Computed values

rhombohedral perovskite NiO3Pr; derived from VASP (r²SCAN) and from harmonic phonons (PBEsol); harmonic heat capacity per volume at 298 K by PBEsol: 3.05 MJ/(m³·K)
F3Li4O2 (space group R-3m); derived from VASP (r²SCAN) and from harmonic phonons (PBEsol); harmonic heat capacity per volume at 298 K by PBEsol: 4.02 MJ/(m³·K)